r2SCAN with HSE06 band edges run on Ni₂Si/BP (110) interface (remark: this method failed a lab check: a barrier's change between two contacts on one III–V crystal; this method failed a lab check: a barrier's change between two nitrides or other such compounds on Si or Ge) finished: electron barrier = 1.27 eV, hole barrier = 0.68 eV
r2SCAN with HSE06 band edges run on Ca₅Sb₃/GaN (0001) interface (remark: this method failed its lab check) finished: electron barrier = -0.05 eV, hole barrier = 3.20 eV
r2SCAN+rVV10 run on TlSe (110)/Ga₂AsP (001) [zincblende (100)] stack finished: work of separation = 0.46 J/m², shortest distance across = 2.43 Å, interface dipole = -1.02 eV
r2SCAN+rVV10 with HSE06 band edges run on SiC₂N₄ (100)/SiO₂ (001) [I4̄2d] junction finished: valence offset (film less substrate) = 2.50 eV, conduction offset (film less substrate) = 0.24 eV
r2SCAN+rVV10 run on Fm-3m Ni(111) on R-3 Y6WO12(10-11) (remark: this method failed a lab check: work of separation) finished: work of separation = 1.59 J/m²
r2SCAN+rVV10 run on Ru (0001)/SrO-terminated cubic perovskite-type SrTiO₃ (001) (remark: the interface didn't stay intact; this method failed a lab check: a work of adhesion's change between two substrates) finished: work of separation = 0.89 J/m², work of adhesion (at most twice the metal's surface energy) = 0.89 J/m², contact angle = 137 degrees
DFT-r2SCAN run on crystalline Nb3MoC4 on amorphous ZrO2 with 4.5 O/nm² between them (remark: a learned potential made the glass; this method failed its lab check) finished: effective work function = 3.986 eV
HSE06 + SOC run on ZnSe/Zn0.375Cd0.625S on ZnSe(001) finished: electron barrier from the first layer into the second = -0.516 eV, hole barrier from the first layer into the second = 0.622 eV, calculated first layer's gap = 2.323 eV, calculated second layer's gap = 2.429 eV
DFT-r2SCAN run on P in place of Si at the interface of SiO2 on Si(001), rough model, 1.69×10¹⁴ per cm² (remark: another sort of site lies lower; a nearly equal site gives another shift; energies inside the oxide are probably several eV too high; an idealized interface; this method failed its lab check) finished: energy relative to the main interface site (in place of Si, in the interior of Si) = 0.09 eV, energy relative to the main interface site (in place of Si, in the sixth atomic layer of Si) = 0.08 eV, energy relative to the main interface site (in place of Si, in the third atomic layer of Si) = 0.04 eV, energy relative to the main interface site (in place of Si, in the first atomic layer of Si) = 1.14 eV, energy relative to the main interface site (in place of Si, in the second atomic layer of Si) = 0.00 eV, energy relative to the main interface site (in place of O, in the interface) = -0.32 eV
r2SCAN+rVV10 run on YPt₂ (100)/Ni₃Si (100) stack finished: work of separation = 3.78 J/m², shortest distance across = 2.47 Å, contact potential = -0.62 eV
r2SCAN+rVV10 run on rhombohedral MoS₂ (0001)/Sr₂NI (0001) stack finished: work of separation = 0.18 J/m², shortest distance across = 3.74 Å, interface dipole = 0.17 eV
DFT-r2SCAN run on a-ZrO₂ with a largely disordered BeZr metal gate, with 4.5 interfacial O atoms per nm² (remark: a learned potential made the glass) finished: work function of the parted electrode = 3.774 eV
r2SCAN+rVV10 with dielectric-dependent hybrid r2SCAN band edges run on CdSnP₂ (110)/MgGeAs₂ (110) junction (remark: not checked against measurements) finished: valence offset (film less substrate) = 0.04 eV, conduction offset (film less substrate) = -0.35 eV
DFT-r2SCAN run on Ru₂Si/Si (110) interface, with Ga segregated at the interface finished: interface energy = -0.21 J/m²
r2SCAN with HSE06 band edges run on a-HfO₂ with a crystalline ZrAlN₂ metal gate, with 4.5 interfacial O atoms per nm² (remark: a learned potential made the glass; doubtful) finished: hole barrier = 4.187 eV
r2SCAN+rVV10 run on Ia-3 AgSbF6(110) on Pm-3m CsPbF3(110) finished: work of separation = 0.56 J/m², shortest distance across = 2.22 Å, interface dipole = 1.42 eV
r2SCAN+rVV10 with HSE06 band edges run on Si₂CN₄ (100)/HgCdO₂ (111̄) junction finished: valence offset (film less substrate) = 0.28 eV, conduction offset (film less substrate) = 4.20 eV
r2SCAN+rVV10 run on TbMg (100)/BaHCl (001) stack finished: shortest distance across = 2.83 Å, interface dipole = 0.51 eV
r2SCAN+rVV10 run on Fe₂B (001)/Pb (100) stack finished: work of separation = 1.84 J/m², shortest distance across = 2.77 Å, contact potential = 1.52 eV
HSE06 + SOC run on MgSe/In₀.₆₂₅Al₀.₃₇₅As heterostructure, pseudomorphic on InP(110) finished: hole barrier from the first layer into the second = -1.802 eV, calculated first layer's gap = 3.533 eV, calculated second layer's gap = 1.162 eV
r2SCAN+rVV10 run on SrNbO₃ (100)/AgScO₂ (0001) stack finished: shortest distance across = 2.39 Å, interface dipole = -0.43 eV
r2SCAN+rVV10 with HSE06 band edges run on Aea2 Si2CN4(100) on I4/mmm Ca4As2O(001) finished: valence offset (film less substrate) = -2.07 eV, conduction offset (film less substrate) = 1.84 eV
r2SCAN+rVV10 run on monoclinic Al₂O₃ (100)/Pb₂ZrTiO₆ (110) [perovskite (100)] stack finished: work of separation = 1.94 J/m², shortest distance across = 1.94 Å, interface dipole = 1.35 eV
r2SCAN+rVV10 with HSE06 band edges run on Ba₂ZnBi₂ (010)/SrMg₂N₂ (101̄1) junction finished: valence offset (film less substrate) = 1.14 eV, conduction offset (film less substrate) = -1.78 eV
r2SCAN+rVV10 with HSE06 band edges run on monolayer phosphorene on V(110) (remark: the sheet didn't stay whole; this method failed a lab check: a barrier's change between two contacts, against spectra) finished: electron barrier = 0.803 eV, hole barrier = 0.715 eV
r2SCAN+rVV10 with HSE06 band edges run on Zn (0001)/rock salt-type ScN (001) finished: electron barrier = -0.27 eV
r2SCAN+rVV10 run on Bi₂Te₃ (0001)/WS₂ (0001) stack finished: work of separation = 0.28 J/m², shortest distance across = 3.49 Å, interface dipole = -0.08 eV
r2SCAN+rVV10 run on ML GeSe on an Ir (111) electrode finished: unrelaxed work of separation = 1.875 J/m², spacing = 2.426 Å, work function of the contact = 5.635 eV, change of vacuum level on adding the sheet = -1.255 eV
r2SCAN+rVV10 run on I4/mmm BaO2(001) on R-3m Bi2Te3(0001) finished: work of separation = 0.33 J/m², shortest distance across = 3.40 Å, interface dipole = -0.19 eV
HSE06 + SOC run on GaAs0.3125Sb0.6875/InAs on GaAs0.3125Sb0.6875(001) finished: electron barrier from the first layer into the second = -0.675 eV, hole barrier from the first layer into the second = 0.386 eV, calculated first layer's gap = 0.605 eV, calculated second layer's gap = 0.317 eV
r2SCAN+rVV10 run on Zr₅Al₃C (101̄0)/LaAsTe (001) stack (remark: this method failed a lab check: work of separation) finished: work of separation = 1.62 J/m²
r2SCAN+rVV10 with HSE06 band edges run on P63/mmc GaS(0001) on R-3m SmSI(0001) (remark: 4f levels left out) finished: valence offset (film less substrate) = 0.63 eV, conduction offset (film less substrate) = -0.27 eV